Computed values

Calculations on ScHfRuCu intermetallic [P4mm] with r²SCAN yield an average interband ε₂ between 800 and 2500 nm of 17.
Calculations on iridium palladium boride (Ir4PdB4) [P-1] with r²SCAN yield an average interband ε₂ between 800 and 2500 nm of 29.
With r²SCAN, we obtain for Ti4MoRh3 intermetallic [I4/mmm] an average interband ε₂ between 800 and 2500 nm of 38.
Calculations on Hf5NbRu4 intermetallic [P4/mmm] with r²SCAN yield an average interband ε₂ between 800 and 2500 nm of 34.
With r²SCAN, we obtain for ScMg2Au intermetallic [F-43m] an average interband ε₂ between 800 and 2500 nm of 33.
With r²SCAN, we obtain for titanium cobalt germanide (Ti2Co3Ge) [P63/mmc] an average interband ε₂ between 800 and 2500 nm of 51.
With r²SCAN, we obtain for scandium iridium silicide (Sc3Ir4Si4) [Immm] an average interband ε₂ between 800 and 2500 nm of 27.
Calculations on Sr2RhPtSn4 intermetallic [Amm2] with r²SCAN yield an average interband ε₂ between 800 and 2500 nm of 23.
With r²SCAN, we obtain for Sc2InAl2 [Cmmm] an average interband ε₂ between 800 and 2500 nm of 26.
Calculations on CaAuGe [Pnma] with r²SCAN yield an average interband ε₂ between 800 and 2500 nm of 21.
With r²SCAN, we obtain for HfNiSi3 [Cmmm] an average interband ε₂ between 800 and 2500 nm of 38.
With r²SCAN, we obtain for Co4RhS8 [C2/m] an average interband ε₂ between 800 and 2500 nm of 19.
Calculations on AsBi2SY4 [P2/m] with r2SCAN+rVV10 yield an average interband ε₂ between 800 and 2500 nm of 4.8.
Calculations on NiPd4Ag intermetallic [P4/mmm] with r²SCAN yield an average interband ε₂ between 800 and 2500 nm of 45.
Calculations on Ti4RuRh3 intermetallic [P4/mmm] with r²SCAN yield an average interband ε₂ between 800 and 2500 nm of 25.
Calculations on Ta2NbFe3 intermetallic [P4/mmm] with r²SCAN yield an average interband ε₂ between 800 and 2500 nm of 30.